formula & case & method & remark & electronic energy of the septet relative to the quintet [eV] \\
\hline
gaseous MnCp(NH2)⁻ & quintet, anion of: amido(cyclopentadienyl)manganese & r2SCAN-D4//ωB97X-D3(BJ) & - & 0.23 \\
gaseous MnBr2⁺ & quintet, cation of: manganese dibromide & B2GP-PLYP-D3(BJ)//ωB97X-D3(BJ) & - & 0.15 \\
gaseous Mo(OH)⁻ & quintet, anion of: hydroxomolybdenum & B2GP-PLYP-D3(BJ)//ωB97X-D3(BJ) & - & 0.32 \\
gaseous Mo(NMe2)⁻ & quintet, anion of: (dimethylamido)molybdenum & r2SCAN-D4//ωB97X-D3(BJ) & - & 0.03 \\
gaseous Mn(allyl)2⁻ & quintet, anion of: bis(allyl)manganese & B2GP-PLYP-D3(BJ)//ωB97X-D3(BJ) & a ground state's spin is unsure & 0.03 \\
gaseous WBr⁻ & quintet, anion of: tungsten monobromide & ωB97M-V//ωB97X-D3(BJ) & a ground state's spin is unsure & 0.37 \\
gaseous MnCl2⁺ & quintet, cation of: manganese dichloride & B2GP-PLYP-D3(BJ)//ωB97X-D3(BJ) & spin-contaminated & 0.25 \\
gaseous Mo(PF3) & name: (trifluorophosphine)molybdenum & ωB97M-V//ωB97X-D3(BJ) & a ground state's spin is unsure & 0.00 \\
gaseous ReF & name: rhenium monofluoride & r2SCAN-D4//ωB97X-D3(BJ) & a ground state's spin is unsure & -0.07 \\
gaseous CrF⁻ & quintet, anion of: chromium monofluoride & B2GP-PLYP-D3(BJ)//ωB97X-D3(BJ) & - & 0.23 \\
gaseous MnO⁺ & quintet, cation of: manganese monoxide & B2GP-PLYP-D3(BJ)//ωB97X-D3(BJ) & - & 0.38 \\
gaseous CrMe⁻ & quintet, anion of: methylchromium & B2GP-PLYP-D3(BJ)//ωB97X-D3(BJ) & spin-contaminated & 0.19 \\
gaseous Mo(OEt)⁻ & quintet, anion of: ethoxomolybdenum & B2GP-PLYP-D3(BJ)//ωB97X-D3(BJ) & - & 0.25 \\